LaScAl2O6 [P4/mmm, #123] by hybrid DFT (HSE06) (remark: doubtful: it includes the strain energy of another functional's geometry) => mixing energy relative to LaAlO3 and ScAlO3 in the Pm-3m structure 15.64 meV per atom
La3ScAl4O12 [Im-3m, #229] by hybrid DFT (HSE06) (remark: doubtful: it includes the strain energy of another functional's geometry) => mixing energy relative to LaAlO3 and ScAlO3 in the Pm-3m structure 12.37 meV per atom